Simulation summary

We ran LAK on rutile vanadium dioxide (space group P42/mnm) (+2% uniaxial strain along [110]) and found that its density of states within about 0.2 eV of the Fermi energy is 0.431 states/eV per atom, its spin polarization near EF is 100 % and its maximum local spin moment is 1.160 μB.
When IrAu2 (space group I4/mmm) is calculated with MS2, the magnetization M is 0.00 Bohr magnetons per atom.
When brookite titanium dioxide (space group Pbca) (+1.6% uniaxial strain along [001], other dimensions held) is calculated with GFN1-xTB (tight binding), the energy relative to the unstrained structure is 1.774 meV/atom and the uniaxial stress (+ tensile, − compressive) is 3.587 GPa.
We ran DFT-PBEsol on NaGaGeO4 (space group I-4) and found that its θD from the mean sound velocity is 337.4 K.
When MgCdInBi (space group Pmmm) is calculated with DFT-PBEsol, the density of states within about 0.4 eV of the Fermi energy is 0.407 states/eV per atom and the highest zone-center phonon frequency of the computed cell is 183.9 1/cm.
We ran r2SCAN+SOC on Si3N (space group P6322) and found that its density of states within about 0.2 eV of the Fermi energy is 0.411 states/eV per atom.
When Mg3Zn3SiO8 (space group C2/m) is calculated with DFT-PBEsol, the static k value is 12.3.
We ran DFT (r2SCAN) on SrMg2AsBi (space group P3m1) (on the lattice of CaMg2AsBi) and found that its average nearest-neighbour interatomic distance is 2.799 Å and its mean bond length between the Sr site and its 12 nearest neighbours is 3.526 Å.